Calculations on the (10-10) surface of hexagonal TaN [P-62m] (ε-phase structure, 18.0 Å slab, with a stepped cut in a cell of 2.91 × 10.40 Å, on one of the slab's two faces, for the Ta atom 1.56 Å below the outermost atom) with r²SCAN (remark: r2SCAN probably overstates the clean faces' magnetism; may depend on the slab's thickness) yield a Bader charge of 1.30 e and a minimum Ta-N distance of 2.136 Å. Calculations on the (001) surface of tetragonal ZrO2 [P4_2/nmc] (tetragonal structure, 15.7 Å slab, cut between atomic planes 0.56 Å apart, with O outermost on both sides, reconstructed in a cell of 3.60 × 7.20 Å, for the O atom 0.01 Å below the outermost atom) with r²SCAN yield a Bader charge of -1.28 e and a minimum O-Zr distance of 1.989 Å. Calculations on the (10-10) surface of trigonal Al3Pd2 [P-3m1] (D513 structure, 18.2 Å slab, cut between atomic planes 1.22 Å apart, with Al outermost on one side and Pd and Al on the other, reconstructed in a cell of 5.16 × 8.43 Å, on the side cut with Al outermost, for the outermost Al atom) with r²SCAN yield a Bader charge of 0.42 e and a closest Al–Al separation of 2.574 Å. Calculations on the (111) surface of cubic TiSrO3 [Pm-3m] (cubic perovskite, 15.8 Å slab, stepped surface, 5.52 × 9.57 Å surface cell, O atom 0.65 Å below the outermost atom) with r²SCAN (remark: in r2SCAN the structure is unstable, or nearly so, even before it's strained; may depend on the slab's thickness) yield a Bader charge of -1.23 e and a minimum O-Ti distance of 1.765 Å. With r²SCAN, we obtain for the (111) surface of cubic ZnCu [Pm-3m] (Cu atom 1.38 Å beneath the outermost atom of a slab with a stepped cut, thickness 16.9 Å, in-plane cell 4.13 Å × 7.15 Å) (remark: may depend on the slab's thickness) a Bader charge of -0.23 e and a minimum Cu-Zn distance of 2.5 Å. With r²SCAN, we obtain for the (10-11) surface of rhombohedral TaLiO3 [R3c] (LiNbO3-type, stepped cut, 16.9 Å slab, 5.47 × 9.09 Å cell with a 86° angle, one face, Li 0.66 Å deeper than the outermost atom) (remark: may depend on the slab's thickness; the slab may have begun to change phase, so it may depend on the thickness) a Bader charge of 0.91 e and a minimum Li-O distance of 1.916 Å. Calculations on the (110) surface of cubic SrO [Fm-3m] (O atom 1.71 Å beneath the outermost atom of a slab with a stepped cut, thickness 16.4 Å, in-plane cell 5.16 Å × 7.30 Å) with r²SCAN yield a Bader charge of -1.52 e and a minimum O-Sr distance of 2.407 Å. With r²SCAN, we obtain for the (100) surface of RuTi [Pm-3m] (15.3 Å slab, with a stepped cut in a cell of 3.07 × 6.13 Å, for the Ti atom 1.25 Å below the outermost atom) (remark: r2SCAN probably overstates the clean faces' magnetism) a Bader charge of 1.30 e and a minimum Ti-Ru distance of 2.476 Å. With r²SCAN, we obtain for the (111) surface of cubic MgO [Fm-3m] (stepped cleavage, slab 17.0 Å thick, in-plane lattice vectors of 5.93 and 5.93 Å at 60° to each other, oxygen atom 1.77 Å deeper than the top atom of one face) (remark: may depend on the slab's thickness) a Bader charge of -1.69 e and a minimum O-Mg distance of 1.988 Å. Calculations on the (100) surface of orthorhombic SnCu3 [Pmmn] (D0a structure, axes b < c < a, 16.4 Å slab, with a stepped cut in a cell of 4.28 × 9.56 Å, for the outermost Cu atom) with r²SCAN yield a Bader charge of -0.07 e and a closest Cu–Cu separation of 2.47 Å. Calculations on the (111) surface of cubic C [Fd-3m] (C atom 0.01 Å beneath the top atom of a 18.5 Å slab, cleaved across a 1.54 Å interlayer gap, with a 2.52 × 4.36 Å reconstructed surface cell) with r²SCAN yield a Bader charge of 0.00 e, a closest C–C separation of 1.438 Å and a local magnetic moment of 0.16 μ_B. With r²SCAN, we obtain for the (100) surface of cubic ZnTe [F-43m] (Zn atom 1.69 Å beneath the outermost atom of a slab with a stepped cut, thickness 18.3 Å, in-plane cell 6.12 Å × 6.12 Å) (remark: the clean faces are a reconstruction, which may need heat to form; may depend on the slab's thickness) a Bader charge of 0.57 e and a minimum Zn-Te distance of 2.661 Å. With r²SCAN, we obtain for the (10-10) surface of hexagonal HfB2 [P6/mmm] (AlB2-type, stepped cut, 16.3 Å slab, 4.69 × 4.69 Å cell with a 96° angle, one face, Hf 0.72 Å deeper than the outermost atom) (remark: r2SCAN probably overstates the clean faces' magnetism) a Bader charge of 1.67 e and a minimum Hf-B distance of 2.45 Å.